We ran r²SCAN on Al2O3 (aluminum oxide) (R-3c, no. 167) (corundum lattice, loaded perpendicular to (11-20) at constant lateral cell dimensions) (remark: past the first instability in r2SCAN) and found that its energy relative to the unstrained structure at 15% tensile strain is 218.2 meV atom⁻¹, its energy relative to the unstrained structure at 16.5% tensile strain is 252.2 meV atom⁻¹ and its energy relative to the unstrained structure at 18% tensile strain is 282.9 meV atom⁻¹.

We ran r²SCAN on an ordered alloy with Ge substituting for 1 of 8 Ga atoms in GaAs (gallium(III) arsenide) (F-43m, no. 216) (Ga7GeAs8 (F-43m), uncharged cell, stretched in the [111] direction with all other strains free to relax) and found that its energy relative to the unstrained structure at 1% tensile strain is 0.6 meV atom⁻¹, its energy relative to the unstrained structure at 2.5% tensile strain is 3.8 meV atom⁻¹, its energy relative to the unstrained structure at 5% tensile strain is 16.5 meV atom⁻¹, its energy relative to the unstrained structure at 7.5% tensile strain is 37.6 meV atom⁻¹, its energy relative to the unstrained structure at 10% tensile strain is 66.1 meV atom⁻¹ and its energy relative to the unstrained structure at 12.5% tensile strain is 100.5 meV atom⁻¹.